Calculated properties

Formula, Symmetry, Case, Method, Remark, Result
"antipolar orthorhombic (Pbca) ZrO2 with La on 6.25% of the cation sites, compensating vacancies on 1.56% of the O sites and uncompensated vacancies on 3.12% of the O sites", -, "stress-free, one quasi-random Zr30La2O61 cell", r²SCAN, not checked against measurements, theoretical energy band gap (counting any defect levels) 0.69 eV
gaseous As2H4, -, name: diarsane, binary-encounter-Bethe (BEB) theory on Hartree-Fock orbitals with an ωB97M-V threshold, this method missed its lab check, maximum total electron ionization cross section σ_max 9.79 Å²
gas-phase dissociative electron attachment e⁻ + Ge(NHMe)(NEtMe) → Ge(NHMe)⁻ + NEtMe, -, -, CCSD(T)//ωB97X-D3(BJ), not checked against measurements; a ground state's spin is unsure, reaction threshold energy from thermochemistry at 0 K 2.88 eV
diamond-cubic Ge, Fd-3m, "Fe_Ge defect, most favourable atomic arrangement for each defect charge", HSE, the spin is unsure, "change in charged-state formation energy at E_F = VBM, q = -1, hydrostatic ΔV/V = -1.5% 14 meV; change in charged-state formation energy at E_F = VBM, q = -1, hydrostatic ΔV/V = +1.5% -15 meV; formation energy shift for q = -1 at E_F = E_V under -2% in-plane biaxial strain on (001), energetically preferred orientation -102 meV; formation energy shift for q = -1 at E_F = E_V under +2% in-plane biaxial strain on (001), energetically preferred orientation -222 meV; change in defect formation energy at -1% strain under uniaxial stress along [110] for charge state -1, most favorable orientation, Fermi level at the VBM -66 meV; change in defect formation energy at +1% strain under uniaxial stress along [110] for charge state -1, most favorable orientation, Fermi level at the VBM -54 meV"
amorphous HfO2 with 6.7 OH per nm², -, "Cl atom (bonded to Ta; accepting an H bond from O; one of 3 alike) of intact adsorbed TaCl5, coverage 0.84 per nm²", HSE06 ΔSCF on r2SCAN+rVV10 geometries, "not checked against measurements; one small patch, and a learned potential made the glass; a bond of the surface opens", E_B(Cl 2p3/2) minus mean E_B of the 5 Cl bonded to Ta in gaseous TaCl5 -2.96 eV
the reaction H2* → 2 H* on Al-terminated Al3Ti(110) precovered with 17.1 Al per nm², -, 1.4 nm² cell, RPBE//rev-vdW-DF2, DFT didn't follow the whole path, "intrinsic activation energy of the surface step, from the adsorbed reactant 1.16 eV; reverse activation barrier from the separately adsorbed products 0.84 eV; transition-state energy relative to the gas-phase reactant 1.17 eV"
sapphire (Al2O3), -, "Ga_Al–H_i complex, charge 0, spin 1/2, about C3 symmetry, nucleus: Al with 6 O at 1.85 to 1.98 Å, 3.67 Å from the atom with the most spin, mean of 3 alike, the higher in isotropic coupling's size of 2 such", r2SCAN on HSE06 geometries, this charge is never the stable one; the isotropic part lacks core polarization, a_iso(²⁷Al) 5.37 MHz; ²⁷Al dipolar hyperfine coupling b (A_∥ = a_iso + 2b) 0.67 MHz
InN in the P63mc structure containing 8.9×10²⁰ tellurium impurities per cubic centimeter on 2.78% of the nitrogen lattice positions, -, "without spin-orbit coupling, periodic arrangement of neutral dopant atoms, undoped bulk r2SCAN cell dimensions", HSE06 on r2SCAN geometries, not checked against measurements, "valence-band shift ΔE_v relative to the undoped crystal, aligned at the host cores 0.023 eV; unfolded spectral weight of the valence band maximum 88 %; tellurium character of the valence band edge 8.7 %; shift of the conduction band minimum on doping, referenced to the host atomic cores -0.074 eV; spectral weight P_Km(k) of the conduction band edge state 96 %; Te character of the CBM 1.1 %"
monoclinic ZrO2, -, "Ir_Zr defect, spin magnetic moments of 3 and 2 μB in charge states +2 and +1, respectively", DD-r2SCAN, the spin is unsure, (+/2+) defect level above the top of the valence band 1.41 eV; (+/2+) defect level below the bottom of the conduction band 4.60 eV
the reaction SiClF3* → SiF3* + Cl* on Si-terminated ZrSi2(021) (axes c < a < b), -, -, rev-vdW-DF2, not checked against measurements, reaction energy at infinite separation of the adsorbed species -1.51 eV
amorphous Ga-Zn oxide (Ga:Zn = 5:1), -, "Ga atom (neighbours O at 1.94, 1.95, 2.06 and 2.12 Å; H at 1.53 Å; nearest metal Ga at 3.06 Å; 1.53 Å from the defect) at an O vacancy holding two H (charge 0; as two H on metals; the missing O was bonded to 3 Ga; nearest metals Ga at 1.9 Å, Ga at 2.1 Å, Ga at 2.6 Å, Ga at 3.0 Å and Ga at 3.4 Å)", LAK on r2SCAN geometries, such values missed their lab check; a learned potential made the glass, C_Q (e²qQ/h) of ⁷¹Ga -26.3 MHz; electric-field-gradient (EFG) asymmetry η 0.82
O2 molecule at an interstitial site in amorphous InGaZnO with an In:Ga:Zn ratio of 1:1:2, -, -, HISS, a learned potential made the glass; not checked against measurements; it may sooner change its charge at most sites; a lower hop is often missed; one hop doesn't show how mobile it is; the sites that gave a value needn't be typical, standard deviation across sites adjoining voids of the lowest barrier height ΔE‡ for one-step relocation of O2 (net charge 0) 0.52 eV